Calculated properties

Within phonons alone in r2SCAN, at 300 K, Sc4S3 (Cmmm) is found to have an electron mean free path λ at 300 K (r2SCAN) of 5.2 nm. The (100) face of orthorhombic NaY(SeO₃)₂ (Pna2₁, orthorhombic) was studied in DFT-r2SCAN, where its γ_surf equals 0.4 J m-2. monoclinic Lu₂ZrO₅ (C2/m, monoclinic) was studied in DFT-r2SCAN, where its calculated density equals 8.21 g/cm3, its ΔE vs. competing phases equals 91 meV per atom and its cohesive energy of the solid equals 7.31 eV/atom. Within DFT-r2SCAN, the (21-34) face of rhombohedral Ho₃ScO₆ (R-3, rhombohedral) (remark: 4f levels left out) is found to have a VBM depth below vacuum of 5.0 eV. Within DFT-HSE06, beta-La2WO6 (P212121) is found to have a theoretical Eg^dir of 4.81 eV and a theoretical electronic band gap Eg with SOC included of 4.67 eV. Within Boltzmann equation in r2SCAN+rVV10, with Mg's mass set to 112.4, orthorhombic Cs₂Mg₃Te₄ (Ibam, orthorhombic) (temperature: 300, mass of: Mg, mass: 112.4) is found to have a relative coherence contribution to the lattice thermal conductivity at 300 K (BTE, r2SCAN, one element's mass changed) of 13.00 %, a relative weight of four-phonon processes in the scattering of heat-conducting phonons at 300 K after changing the mass of one atomic species (r2SCAN Boltzmann transport) of 14.4 %, a κ-weighted median phonon MFP at 300 K with mass substitution on one element (Boltzmann transport, r2SCAN meta-GGA) of 14.2 nm, a r2SCAN phonon thermal conductivity in the a direction at 300 K from Boltzmann transport theory with one element's mass artificially altered of 0.88 W m-1 K-1, a κL along b at 300 K (r2SCAN, phonon BTE, modified mass for one element) of 0.79 W m-1 K-1 and a r²SCAN Boltzmann transport lattice thermal conductivity κ_lat along c at 300 K with an artificial mass for one element of 0.56 W m-1 K-1. Within DFT-r2SCAN, hexagonal PrRh₆P₄ (P-6, hexagonal) is found to have an average interband ε2 from 800 to 2500 nm of 24.6, a spectrally averaged (700–1350 nm) volume-normalised absorption of a small nanosphere in water of 4.3 μm² per μm³ and a spectrally averaged (400–700 nm) volume-normalised absorption of a small nanosphere in water of 11.4 μm² per μm³. Within DFT-r2SCAN, monoclinic RbTaO₃ is found to have a G of 29 GPa and an E of 78 GPa. rhombohedral CuCNTe (R3m, rhombohedral) was studied in DFT-r2SCAN, where its electron-phonon coupling strength calculated with r2SCAN at a hole concentration of 0.1 per atom equals 0.21, its Allen–Dynes log-average phonon frequency (0.1 holes/atom, r2SCAN) equals 8.0 meV, its Tc (anisotropic, r2SCAN, 0.1 holes/atom) equals 0.0 K and its SC transition temperature (r2SCAN, hole-doped, 0.1 h⁺/atom) equals 0.0 K. Within DFT-r2SCAN, monoclinic Ho₂Cr₂C₃ (C2/m, monoclinic) (remark: 4f moments left out) is found to have a largest atomic magnetic moment of 0.75 μ_B, a saturation magnetisation μ_0M_s of 0.00 T, an abs((N_↑ − N_↓)/(N_↑ + N_↓)) at EF of 0.00 % and an energy change from FM to the most stable non-FM ordering of -7 meV per magnetic atom. Within r2SCAN+U, tetragonal BaAu₂O₄ (I4₁/a, tetragonal) is found to have a four-phonon scattering fraction for heat-carrying modes at 300 K from the Boltzmann transport equation with r2SCAN+U of 5.4 %. WAlB (Cmcm) was studied in DFT-r2SCAN, where its calculated density equals 10.65 g/cm3, its ΔE vs. competing phases equals -19 meV per atom, its cohesive energy of the solid equals 6.24 eV/atom and its DOS at EF equals 0.19 per eV per atom. In the lab, SrY2S4 (Pnma) shows a band gap of 3.1 eV (orthorhombic). Within DFT-HSE06, orthorhombic SrY₂S₄ (Pnma, orthorhombic) is found to have a theoretical Eg^dir of 2.71 eV. The (100) face of cubic HgSc₂O₄ (Fd-3m, cubic) was studied in DFT-r2SCAN (remark: may be polar), where its γ_surf equals 1.2 J m-2. Within DFT-r2SCAN, orthorhombic Ca₅Cd₂ (Ibam, orthorhombic) is found to have an average volume per atom of 34 Å³ per atom. Within r2SCAN+rVV10, rhombohedral Sc₅BSe₄ (R-3m, rhombohedral) is found to have a total magnetic moment per atom of 0.0 μ_B/atom.